InGaZnO4 in the amorphous phase, O atom (of a hydroxyl; neighbours Ga at 1.95 Å (which has 4 O), In at 2.24 Å (6 O), In at 2.57 Å (5 O); H at 0.969 Å; 0.97 Å from the defect) at interstitial H (charge +1; as a hydroxyl; nearest metals Ga at 2.5 Å, In at 2.6 Å, In at 2.8 Å, Zn at 2.8 Å and Ga at 2.8 Å), 1 eV broadening, energy scale calibrated to ZnO's measured peak | r²SCAN with a full core hole (remark: such values missed their lab check; a learned potential made the glass) | E_onset (O K-edge, σ = 0.25 Mb) 533.75 eV | centre of gravity of the oxygen K-edge X-ray absorption spectrum over 528–548 eV 539.36 eV | position of the 1st of 3 absorption peaks at the O K edge 535.7 eV | O K-edge photoabsorption peak location (no. 2 of 3) 539.1 eV | hν at O K-edge XAS peak 3 of 3 544.5 eV
Ga2O3 in the amorphous phase, O atom (of a hydroxyl; neighbours Ga at 1.88 Å (which has 4 O), Ga at 2.08 Å (5 O); H at 0.977 Å; 0.98 Å from the defect) at interstitial H (charge +1; as a hydroxyl; nearest metals Ga at 2.4 Å, Ga at 2.5 Å, Ga at 2.5 Å, Ga at 2.7 Å and Ga at 2.8 Å), 1 eV broadening, energy scale calibrated to ZnO's measured peak | r²SCAN with half a core hole (remark: such values missed their lab check; a learned potential made the glass) | E_onset (O K-edge, σ = 0.25 Mb) 533.83 eV | centre of gravity of the oxygen K-edge X-ray absorption spectrum over 528–548 eV 540.47 eV | position of the only O K-edge absorption peak 540.1 eV
amorphous multicomponent oxide with In, Ga and Zn cations in a mole ratio of 1:3:2, O atom (neighbours Ga at 1.89 Å (which has 4 O), Zn at 1.97 Å (4 O), Ga at 2.01 Å (5 O), In at 2.23 Å (5 O); 3.13 Å from the defect) at an O vacancy (charge +2; the missing O was bonded to 2 In and 1 Zn; nearest metals In at 2.2 Å, In at 2.5 Å, Zn at 2.7 Å, Ga at 3.4 Å and Ga at 3.5 Å), 1 eV broadening, energy scale calibrated to ZnO's measured peak | LAK with a full core hole on r²SCAN geometries (remark: such values missed their lab check; a learned potential made the glass; includes a lasting rearrangement of the glass) | E_onset (O K-edge, σ = 0.25 Mb) 532.58 eV | centre of gravity of the oxygen K-edge X-ray absorption spectrum over 528–548 eV 538.62 eV | position of the 1st of 2 absorption peaks at the O K edge 535.3 eV | O K-edge photoabsorption peak location (no. 2 of 2) 540.6 eV
amorphous multicomponent oxide with In, Ga and Zn cations in a mole ratio of 1:2:1, O atom (neighbours Ga at 1.80 Å (which has 4 O), In at 2.05 Å (6 O), In at 2.26 Å (5 O)), defect-free, quenched sample 4, 1 eV broadening, energy scale calibrated to ZnO's measured peak | r²SCAN with a full core hole (remark: such values missed their lab check; a learned potential made the glass) | E_onset (O K-edge, σ = 0.25 Mb) 531.83 eV | centre of gravity of the oxygen K-edge X-ray absorption spectrum over 528–548 eV 538.26 eV | position of the 1st of 2 absorption peaks at the O K edge 535.1 eV | O K-edge photoabsorption peak location (no. 2 of 2) 537.8 eV
amorphous multicomponent oxide with In, Ga and Zn cations in a mole ratio of 1:1:2, O atom (of a hydroxyl; neighbours Zn at 2.14 Å (which has 5 O), In at 2.18 Å (6 O), In at 2.37 Å (6 O); H at 0.967 Å; 0.97 Å from the defect) at interstitial H (charge +1; as a hydroxyl; nearest metals Zn at 2.5 Å, Zn at 2.6 Å, In at 2.7 Å, In at 2.8 Å and Ga at 2.9 Å), 1 eV broadening, energy scale calibrated to ZnO's measured peak | r²SCAN with a full core hole (remark: such values missed their lab check; a learned potential made the glass; includes a lasting rearrangement of the glass) | E_onset (O K-edge, σ = 0.25 Mb) 533.13 eV | centre of gravity of the oxygen K-edge X-ray absorption spectrum over 528–548 eV 539.16 eV | position of the 1st of 3 absorption peaks at the O K edge 534.9 eV | O K-edge photoabsorption peak location (no. 2 of 3) 538.7 eV | hν at O K-edge XAS peak 3 of 3 546.5 eV
amorphous In-Ga-Zn oxide (In:Ga:Zn = 3:1:2), O atom (neighbours Zn at 1.98 Å (which has 4 O), In at 2.13 Å (6 O), In at 2.19 Å (6 O), In at 2.23 Å (5 O)), defect-free, quenched sample 2, 1 eV broadening, energy scale calibrated to ZnO's measured peak | r²SCAN with a full core hole (remark: such values missed their lab check; a learned potential made the glass) | E_onset (O K-edge, σ = 0.25 Mb) 532.10 eV | centre of gravity of the oxygen K-edge X-ray absorption spectrum over 528–548 eV 538.21 eV | position of the 1st of 4 absorption peaks at the O K edge 533.6 eV | O K-edge photoabsorption peak location (no. 2 of 4) 535.4 eV | hν at O K-edge XAS peak 3 of 4 537.0 eV | O K-edge NEXAFS peak position (4th of 4) 539.2 eV
amorphous multicomponent oxide with In, Ga and Zn cations in a mole ratio of 5:1:3, O atom (neighbours Zn at 1.88 Å (which has 4 O), Ga at 1.90 Å (4 O), Zn at 1.96 Å (4 O), Zn at 2.04 Å (4 O)), defect-free, quenched sample 2, 1 eV broadening, energy scale calibrated to ZnO's measured peak | r²SCAN with half a core hole (remark: such values missed their lab check; a learned potential made the glass) | E_onset (O K-edge, σ = 0.25 Mb) 533.13 eV | centre of gravity of the oxygen K-edge X-ray absorption spectrum over 528–548 eV 539.29 eV | position of the 1st of 2 absorption peaks at the O K edge 536.3 eV | O K-edge photoabsorption peak location (no. 2 of 2) 544.8 eV
amorphous multicomponent oxide with In, Ga and Zn cations in a mole ratio of 2:1:2, O atom (neighbours Ga at 1.93 Å (which has 5 O), Zn at 1.98 Å (5 O), Zn at 2.00 Å (4 O), In at 2.13 Å (6 O)), defect-free, quenched sample 2, 1 eV broadening, energy scale calibrated to ZnO's measured peak | r²SCAN with half a core hole (remark: such values missed their lab check; a learned potential made the glass) | E_onset (O K-edge, σ = 0.25 Mb) 532.42 eV | centre of gravity of the oxygen K-edge X-ray absorption spectrum over 528–548 eV 539.18 eV | position of the 1st of 3 absorption peaks at the O K edge 535.2 eV | O K-edge photoabsorption peak location (no. 2 of 3) 537.7 eV | hν at O K-edge XAS peak 3 of 3 541.5 eV